DFT results

GGA-PBEsol gives a phosphorus dopant on a sulfur site in KPt2S3 [No. 166] (substitution level 1/12) (remark: doubtful) a total spin magnetic moment of the cell of 0.469 μ_B and a highest spin moment of any atom of 0.076 μ_B.

LDA predicts that a phosphorus dopant on a selenium site in ordered Zr0.5Ti0.5S1.5Se0.5 [No. 156] (substitution level 1/4) (remark: doubtful) has a total spin magnetic moment of the cell of 0.000 μ_B and a highest spin moment of any atom of 0.000 μ_B.

GGA-PBEsol predicts that a phosphorus dopant on an oxygen site (site 3 of 5) in SiO2 [No. 5] (substitution level 1/16) has a total spin magnetic moment of the cell of 1 μ_B and a highest spin moment of any atom of 0.368 μ_B.

LDA gives a nitrogen dopant on an oxygen site (site 2 of 3) in GeSi2O6 [No. 5] (dopant: N, 16.7%) a total spin magnetic moment of the cell of 1 μ_B and a highest spin moment of any atom of 0.825 μ_B.

GGA-PBEsol predicts that a neutral vacancy on the oxygen sublattice in MnP2O6 [No. 162] (27-atom simulation cell) has a total spin magnetic moment of the cell of 15 μ_B and a highest spin moment of any atom of 4.415 μ_B.

GGA-PBEsol gives an yttrium dopant on a zirconium site (site 1 of 2) in ordered Hf0.25Zr0.75O2 [No. 25] (substitution level 1/6) (remark: doubtful) a total spin magnetic moment of the cell of 0.412 μ_B and a highest spin moment of any atom of 0.066 μ_B.

r2SCAN+D3(BJ)-ATM gives a neutral vacancy on the zirconium sublattice in pyrochlore Y2Zr2O7 (44-atom simulation cell) a total spin magnetic moment of the cell of 4 μ_B and a highest spin moment of any atom of 0.664 μ_B.

GGA-PBEsol predicts that an arsenic dopant on a sulfur site in Be5O4S [No. 160] (substitution level 1/4) (remark: doubtful) has a total spin magnetic moment of the cell of 0.092 μ_B and a highest spin moment of any atom of 0.018 μ_B.